Within PBE, A-type O₃Sc₂ is found to have a theoretical electronic band gap of 3.46 eV. In the lab, O3Sc2 (cubic, Ia-3) shows a band gap of 6.0 eV.
The (110) surface of zinc-blende SiGe (F-43m) (9.9 Å film, hydrogen-capped) was studied in LDA, where its VBM depth below vacuum equals 4.54 eV.
Within LDA, a free-standing 2D crystal of MnPtS₄ is found to have an electron affinity of 5.95 eV.
Within LDA, the (10-11) surface of Co2Ni2Cu (R-3m) (8.5 Å film) (remark: doubtful: it includes the strain energy of another functional's geometry) is found to have an E_surf of 3.21 J m-2.
Oxygen-site chlorine (site 2 of 3) in monoclinic MgO₃Si (C2/m) (1/18 substitution) was studied in revPBE (remark: doubtful: it includes the strain energy of another functional's geometry), where its ΔE_sub equals 5.52 eV.
The (112̄0) surface plane of hexagonal BrCa₂Cl₃ (P6̄m2) (4.7 Å thin film) was studied in PBE0@PBE, where its theoretical electronic band gap equals 6.72 eV.
A neutral aluminum-on-scandium antisite defect in rhombohedral Al₂GaO₆Sc (R3) (40-atom host supercell) was studied in PBE, where its theoretical largest gap near E_F equals 4.089 eV and its theoretical energy separation between the highest filled and lowest empty states equals 4.089 eV.
tetragonal Al₂AsP (P4̄m2) was studied in HSE06@PBE, where its theoretical electronic band gap equals 1.91 eV.
The (101̄1) surface plane of rhombohedral PtTe (R3̄m) (10.1 Å thin film) was studied in PBE, where its workfunction equals 4.67 eV.
Within PBEsol, a neutral boron vacancy defect (site 2 of 4) in monoclinic AlB₄InN₆ (Cm) (pure-element reservoirs, 36-atom supercell) is found to have a formation energy E_f of 5.38 eV.
A sheet of TiAsCl (P3m1) (2 layers) was studied in HSEsol (remark: doubtful), where its VBM depth below vacuum equals 4.99 eV.
Within PBE, the (112̄0) surface plane of trigonal AgW₂ (P3̄m1) (6.9 Å thin film) is found to have an average nearest-neighbor distance ⟨d_NN⟩ of 2.651 angstrom, a geometric slab thickness excluding atomic radii of 5.241 angstrom and a shortest interatomic distance d_min of 2.643 angstrom.
monoclinic AlGa₄P₅ (Cm) was studied in PBEsol, where its theoretical largest gap near E_F equals 1.488 eV and its theoretical energy separation between the highest filled and lowest empty states equals 1.488 eV.
Within PBE, N substituting for O in Ca4P2O (I4/mmm) (1 in 5) is found to have a ΔE_sub of 4.89 eV.
Within PBE, hafnium-site tantalum in tetragonal HfO₈Zr₃ (P4̄m2) (1/4 substitution) (remark: doubtful: the moment doesn't fit the electron count, so bands are partly filled on this k-mesh) is found to have a theoretical largest gap near E_F of 3.857 eV and a theoretical energy separation between the highest filled and lowest empty states of 0.000 eV.
Within LDA, the (0 0 1) surface plane of beta-SiZr (9.4 Å thin film) (remark: doubtful) is found to have a density of electronic states g(E) within roughly 0.2 eV on either side of the Fermi level of 0.330 states/eV per atom.
Within LAK, the (101̄0) surface plane of low quartz (O₂Si) (10.0 Å thin film) (remark: doubtful: it includes the strain energy of another functional's geometry) is found to have an E_surf of 2.25 J m-2. In the lab, the (10-10) surface of O2Si (P3121) shows a surface energy of 1 J/m² (quartz, single crystal, (10-10) face).
Within PBE, selenium-site bromine in a sheet of SSeTi (doped with 25% bromine) (remark: doubtful) is found to have a workfunction of 5.00 eV.
Within r2SCAN, the (100) surface of α-PbO2-type GeO2 (Pbcn) (4.3 Å film) is found to have an average nearest-neighbor distance ⟨d_NN⟩ of 1.762 angstrom, a geometric slab thickness excluding atomic radii of 4.128 angstrom and a shortest interatomic distance d_min of 1.741 angstrom.
The (1 0 0) surface plane of tetragonal N₂ScY (P4/nmm) (10.1 Å thin film) was studied in PBE, where its theoretical electronic band gap equals 0.58 eV.
Tellurium-site chlorine (site 3 of 4) in rhombohedral Hg₅STe₄ (R3m) (doped with 25% chlorine) was studied in BLYP, where its density of electronic states g(E) within roughly 0.4 eV on either side of the Fermi level equals 0.256 states/eV per atom.
The (1 0 1) surface plane of CuAl2-type FeZr₂ (4.2 Å thin film) was studied in LDA, where its density of electronic states g(E) within roughly 0.2 eV on either side of the Fermi level equals 1.335 states/eV per atom.
A neutral native yttrium interstitial in A-type O₃Y₂ (P3̄m1) (30-atom host supercell) was studied in LDA (remark: doubtful), where its total magnetic moment per cell equals 0.008 Bohr magnetons and its maximum atom-resolved spin moment equals 0.000 Bohr magnetons.
Within PBE, a neutral fluorine interstitial defect in rhombohedral Li₂NbO₆Ta (R3) (40-atom host supercell) is found to have a total magnetic moment per cell of 1 Bohr magnetons and a maximum atom-resolved spin moment of 0.153 Bohr magnetons.
monoclinic AlGaIn₂S₂Se₂ (Pm) was studied in HSE06+D3(BJ) (remark: doubtful: it includes the strain energy of another functional's geometry), where its ΔE_mix vs. Pm InGaSSe and Pm InAlSSe equals -10.51 meV atom⁻¹.
Within LDA, monoclinic MgO₃Zn₂ (C2/m) is found to have a unit-cell parameter a of 9.387 angstrom, a unit-cell parameter b of 4.199 angstrom, a c of 5.938 angstrom, a mass density of 6.072 g/cm^3, an average nearest-neighbor distance ⟨d_NN⟩ of 2.091 angstrom and a ∠(a, c) of the conventional cell of 108.4 degrees.
rhombohedral GaInTe₂ (R3̄m) was studied in MACE-MPA-0 (machine-learned potential), where its atomic volume equals 28.4 Å^3/atom.
The (0 0 1) surface plane of orthorhombic LaMnSi₂ (Cmcm) (8.0 Å thin film) was studied in r²SCAN+rVV10, where its density of electronic states g(E) within roughly 0.2 eV on either side of the Fermi level equals 0.530 states/eV per atom, its electron spin polarization in an energy window around E_F equals -2.08 % and its maximum atom-resolved spin moment equals 3.155 Bohr magnetons.
Within PBEsol, a neutral yttrium-on-aluminum antisite defect in rhombohedral AlO₃Y (R32) (40-atom host supercell) is found to have an avg. 1NN radial relaxation around the defect (+ outward, − inward) of 0.204 angstrom and a maximum atomic displacement in the host lattice of 0.332 angstrom.
Within HSE06+D3(BJ), HgCd2S2Se (P3m1) is found to have a theoretical largest gap near E_F of 1.176 eV and a theoretical energy separation between the highest filled and lowest empty states of 1.176 eV.
Within PBEsol, scandium-site indium in rhombohedral AlO₃Sc (R32) (1/8 substitution) is found to have a unit-cell parameter a of 5.084 angstrom, a c of 13.57 angstrom, an average distance from the impurity site to the 6 nearest atoms of 2.167 angstrom and a volumetric strain based on volume per atom of 0.638 %.
The (112̄0) surface plane of rhombohedral PbSe₂Sn (R3̄m) (4.3 Å thin film) was studied in PBE, where its electron affinity equals 3.38 eV.